Simulation summary

[DFT-r2SCAN] tetragonal barium magnesium disilicate (remark: signs depend on the cell's orientation): ions' part of the Pockels coefficient (r41) = 0.27 pm/V, ions' part of the Pockels coefficient (r63) = 0.15 pm/V
[r2SCAN+U] MgNi2F6 [#162]: vibrational free energy (50 K) = 56 meV/atom, vibrational free energy (100 K) = 55 meV/atom, vibrational free energy (200 K) = 46 meV/atom, vibrational free energy (298 K) = 29 meV/atom, vibrational free energy (600 K) = -61 meV/atom, vibrational free energy (1000 K) = -238 meV/atom